PBEsol gives Hf2Ge (space group I4/mcm) (+1.5% uniaxial strain along [110]) a volume per atom of 18.9 Å³/atom.

WC predicts that SrCuCrS3 (space group P21/m) (spins parallel) has a max. atomic spin moment m<sub>s</sub> of 2.596 μB.